Compound & Symmetry & System & Method & Remark & Result \\
\hline
hexagonal La$_2$O$_3$ & - & Zr-for-La substitution ($\mathrm{Zr_{La}}$), M$_{tot}$ = 1 μ_B at q = 0, M$_{tot}$ = 0 μ_B at q = -1 & HSE06 hybrid DFT & such values missed their lab check & lattice relaxation energy in charge state 0, starting from the relaxed structure of charge state -1 0.85 eV; Huang–Rhys factor S for relaxation in charge state 0 from the geometry of charge state -1 26; accepting-mode phonon energy ħΩ for charge state 0, along the 0/-1 configuration coordinate 25 meV; lattice relaxation energy in charge state -1, starting from the relaxed structure of charge state 0 0.71 eV; Huang–Rhys factor S for relaxation in charge state -1 from the geometry of charge state 0 21; accepting-mode phonon energy ħΩ for charge state -1, along the 0/-1 configuration coordinate 25 meV \\
4H-CSi & - & Pd-for-Si substitution ($\mathrm{Pd_{Si}}$), at the h site of Si, total magnetic moment 3 μ_B for q = -1 and 2 μ_B for q = -2 & HISS & such values missed their lab check & lattice relaxation energy in charge state -1, starting from the relaxed structure of charge state -2 0.29 eV; Huang–Rhys factor S for relaxation in charge state -1 from the geometry of charge state -2 4.0; accepting-mode phonon energy ħΩ for charge state -1, along the -1/-2 configuration coordinate 61 meV; lattice relaxation energy in charge state -2, starting from the relaxed structure of charge state -1 0.29 eV; Huang–Rhys factor S for relaxation in charge state -2 from the geometry of charge state -1 4.0; accepting-mode phonon energy ħΩ for charge state -2, along the -1/-2 configuration coordinate 62 meV \\
β-Ga$_2$O$_3$ & #12 & O vacancy ($\mathrm{V_{O}}$), O site in a shell of 4 Ga, mean radius 2.01 Å, charge states +2 and +1 with net moments of 0 μB and 1 μB respectively, the +1 state being metastable & DD-r2SCAN & one charge is never the lowest (negative U); from an extrapolated curve; such values missed their lab check & lattice relaxation energy in charge state +1, starting from the relaxed structure of charge state +2 1.10 eV; Huang–Rhys factor S for relaxation in charge state +1 from the geometry of charge state +2 35 \\
HfO$_4$Zr & #7 & W-for-Hf substitution ($\mathrm{W_{Hf}}$), M$_{tot}$ = 2 μ_B at q = -2, M$_{tot}$ = 1 μ_B at q = -3 & HSE06 hybrid DFT & one charge is never the lowest (negative U); such values missed their lab check & lattice relaxation energy in charge state -2, starting from the relaxed structure of charge state -3 1.26 eV; Huang–Rhys factor S for relaxation in charge state -2 from the geometry of charge state -3 55; accepting-mode phonon energy ħΩ for charge state -2, along the -2/-3 configuration coordinate 19 meV; accepting-mode phonon energy ħΩ for charge state -3, along the -2/-3 configuration coordinate 17 meV \\
alpha-Al$_2$O$_3$ & - & C interstitial ($\mathrm{C_{i}}$), net spin moment: 0 μB for charge +4, 1 μB for charge +3, metastable defect configuration for charge +3 & HISS & the same atoms are lower as another defect; an unsure charge correction; such values missed their lab check & lattice relaxation energy in charge state +4, starting from the relaxed structure of charge state +3 2.14 eV; Huang–Rhys factor S for relaxation in charge state +4 from the geometry of charge state +3 43; accepting-mode phonon energy ħΩ for charge state +4, along the +4/+3 configuration coordinate 44 meV; accepting-mode phonon energy ħΩ for charge state +3, along the +4/+3 configuration coordinate 45 meV; PL band width W(0 K) for hole capture by the +3 state 0.80 eV \\
monoclinic HfO2 & P21/c & C on O's site, on the O site with 3 Hf neighbours at a mean 2.08 Å, net spin 1 μB at charge +5 and 0 μB at charge +4 & HSE06 hybrid DFT & it has rearranged away from the named sites; one charge is never the lowest (negative U); from an extrapolated curve; such values missed their lab check & lattice relaxation energy in charge state +5, starting from the relaxed structure of charge state +4 2.51 eV \\
diamond cubic Si & - & Pd-H pair ($\mathrm{Pd_{Si}}$–$\mathrm{H_{i}}$), M$_{tot}$ = 0 μ_B at q = +1, M$_{tot}$ = 1 μ_B at q = 0 & DD-r2SCAN & such values missed their lab check & lattice relaxation energy in charge state +1, starting from the relaxed structure of charge state 0 0.13 eV; Huang–Rhys factor S for relaxation in charge state +1 from the geometry of charge state 0 7.3; accepting-mode phonon energy ħΩ for charge state +1, along the +1/0 configuration coordinate 18 meV; lattice relaxation energy in charge state 0, starting from the relaxed structure of charge state +1 0.11 eV; Huang–Rhys factor S for relaxation in charge state 0 from the geometry of charge state +1 7.1; accepting-mode phonon energy ħΩ for charge state 0, along the +1/0 configuration coordinate 16 meV \\
diamond-cubic Ge & Fd-3m & Nb on Ge's site, net spin 1 μB at charge 0 and 2 μB at charge -1 & HSE06 hybrid DFT & such values missed their lab check & lattice relaxation energy in charge state 0, starting from the relaxed structure of charge state -1 0.03 eV; Huang–Rhys factor S for relaxation in charge state 0 from the geometry of charge state -1 2.1; accepting-mode phonon energy ħΩ for charge state 0, along the 0/-1 configuration coordinate 15 meV; lattice relaxation energy in charge state -1, starting from the relaxed structure of charge state 0 0.03 eV; Huang–Rhys factor S for relaxation in charge state -1 from the geometry of charge state 0 2.1; accepting-mode phonon energy ħΩ for charge state -1, along the 0/-1 configuration coordinate 15 meV \\